crystal & case & method & remark & E(Ga at site) − E(Ga at mid-film), negative if favorable [eV per Ga] \\
\hline
vacuum-separated ZrO$_2$ (001) slab containing 6 cation layers and constructed from the monoclinic structure (space group P21/c) & 2×1 lateral cell (54 Å²), no adsorbates, 2 substitutional Ga at Zr sites and 1 V_O, dopants in the subsurface cation layer & r2SCAN on r2SCAN+rVV10 geometries & the same calculation in r2SCAN+rVV10 missed its lab check; the doped film is only metastable; the doped film is only metastable with the dopants in the middle & -0.305 \\
slab model of the tetragonal Hf$_{0.5}$Zr$_{0.5}$O$_2$ (101) surface (P42/nmc, free-standing, 6 cation layers) & indices on the 3.6×3.6×5.2 Å cell, Hf/Zr in alternate planes, no passivation, 2 Ga_Hf and 1 V_O per 45 Å² supercell, dopants directly beneath the surface cation layer & LDA on r2SCAN+rVV10 geometries & the same calculation in r2SCAN+rVV10 missed its lab check; the doped film is only metastable; the doped film is only metastable with the dopants in the middle & -0.232 \\